Simulation summary

[PBEsol on HSE06 geometries] beta-Si3N4 [P63/m], Nb on Si's site, charge -1, spin 1, about Cs symmetry, nucleus: Nb with 5 N at 1.96 to 2.60 Å, part of the defect and with the most spin (remark: not checked against measurements): ⁹³Nb NQCC = 41.5 MHz